Calculated properties

According to DFT-LDA, AlN with 33.3% cation-site Y doping in the layered-hexagonal (h-BN-type) phase, layers held planar (in-plane lattice fixed to that of wurtzite (0001) at -1% biaxial strain, one Al$_{32}$Y$_{16}$N$_{48}$ special quasirandom structure) (remark: not checked against measurements) has a relative energy (wurtzite film = 0) of 365.4 meV per formula unit.

According to PBEsol ΔSCF on r²SCAN+rVV10 geometries, a surface Ru atom (bonded to 9 Ru, and to N and Hf of the adsorbate; 0.2 Å above the adsorbate-free surface's top heavy atom; one of 2 alike) beside intact adsorbed Hf(NEt2)4 on clean Ru(0001) (adsorbed at a surface density of 0.63 × 10¹⁴ per cm²) (remark: its lab check passed, but had no case like this) has a Ru 3d5/2 binding energy (referenced to the Fermi level, calibrated to one measured line) of 279.75 eV and a binding energy offset of the ruthenium 3d5/2 photoemission peak from the substrate's own peak of -0.25 eV.

At the rev-vdW-DF2 level, SiCl/Si-terminated Mo$_{3}$Si(110) with an N precoverage of 14.8 nm⁻² (surface cell area 1.35 nm²) (remark: the surface itself rearranges; an adsorbed state may be short-lived; the layer has a lower arrangement that the search missed; may include a further rebuilding of the surface) shows a nearest-neighbor distance from adsorbate Si to surface Si of 2.40 Å, a d$_{min}$(Si–Mo), adsorbate Si to surface Mo of 2.53 Å, a d$_{min}$(Cl–Mo), adsorbate Cl to surface Mo of 2.53 Å and an intra-adsorbate Si–Cl bond length of 2.24 Å.

At the DLPNO-CCSD(T)/CBS//B3LYP-D4 plus ωB97M-V/SMD solvation level, the aqueous-phase reaction between HOCl and GeH(OH)$_{2}$(GeH$_{3}$) forming HCl and GeH(OH)$_{2}$(OGeH$_{3}$) (purely implicit solvation in pure water, undissociated molecules at 1 M) (remark: checked against only a few measurements) shows a reaction free energy at 25 °C of -290.8 kJ/mol.

At the r2SCAN meta-GGA level, Ni_Ga at the As-core Lomer edge dislocation in gallium(III) arsenide in F$\bar{4}$3m (Burgers vector 1/2⟨110⟩, line along ⟨110⟩, glide plane (001), core structure: 5/7 ring, one defect per 16.0 Å of line) (remark: the crystal between the cell's cores is strongly sheared) shows a shortest interatomic distance to Ni at the core in charge state -1 of 2.34 Å, a q_Löwdin(Ni) at the dislocation core, defect charge q = -1 of 0.78 e, a Hirshfeld-projected atomic moment of nickel at the dislocation core for defect charge -1 of 1.22 μB, a distance from the dislocation core center to the most stable site, q = -1 of 2.9 Å and an excess Voronoi cell volume in the defect-free core at its preferred segregation site (charge state -1) of 7.7 %.

According to r²SCAN+rVV10, orthorhombic Pca2_1 ZrO$_{2}$ with Y and Gd on 3.12% and 3.12% of the cation sites and compensating V_O on 1.56% of the O sites (cell relaxed to zero stress, single Zr$_{30}$YGdO$_{63}$ SQS, lowest-energy polarization inversion path found with no imposed uniformity, 32 f.u.) (remark: not checked against measurements) has a ferroelectric switching barrier of 28.9 meV per formula unit.

According to HSE06 ΔSCF on r²SCAN geometries, Mg-site Pd (PdMg) in magnesia (charge +2, atom: O with 1 Pd at 2.03 Å and 5 Mg at 2.14 to 2.25 Å, 2.0 Å from the defect) (remark: such values missed their lab check) has an O 1s XPS chemical shift relative to the defect-free host of 1.54 eV.

At the DFT (PBEsol) level, Zn_4 cluster adsorbed on Ir(111) (lowest-energy structure found, unreacted with the surface) (remark: the same calculation in r2SCAN+rVV10 missed its lab check; a larger cell may hold a lower, longer shape) shows a per-atom dissociation energy of the supported cluster into isolated adatoms of 0.10 eV, a reaction energy for cluster(N) → cluster(N−1) + isolated adatom, all adsorbed of 0.07 eV, a formation energy per metal atom (reference: bulk metal) of -0.45 eV, an average binding energy per atom of the supported cluster, free-atom reference (positive = bound) of 2.04 eV and a splitting energy into 2-atom + 2-atom adsorbed clusters of 0.36 eV.